Calculations on SrMgSn (#62) with DFT (r2SCAN) yield a modulus of rigidity (G) of 30.3 GPa, a Young's modulus of 72.4 GPa, a Poisson's ratio of 0.20, a ρ of 4.31 g/cm^3, a bulk modulus B of 39.1 GPa and a universal elastic anisotropy index of 0.44. With DFT (r2SCAN), we obtain for Al2Ge2O7 (#12) a modulus of rigidity (G) of 74.8 GPa, a Young's modulus of 198 GPa, a Poisson's ratio of 0.32, a ρ of 4.40 g/cm^3, a bulk modulus B of 184 GPa and a universal elastic anisotropy index of 0.85. Calculations on Sc6C2NS3 (C2/m) with DFT (r2SCAN) yield a modulus of rigidity (G) of 102 GPa, a Young's modulus of 245 GPa, a Poisson's ratio of 0.20, a ρ of 3.76 g/cm^3, a bulk modulus B of 138 GPa and a universal elastic anisotropy index of 0.04. Calculations on Zr7N8 (#2) with DFT (r2SCAN) yield a modulus of rigidity (G) of 153 GPa, a Young's modulus of 377 GPa, a Poisson's ratio of 0.23, a ρ of 6.57 g/cm^3, a bulk modulus B of 234 GPa and a universal elastic anisotropy index of 0.09.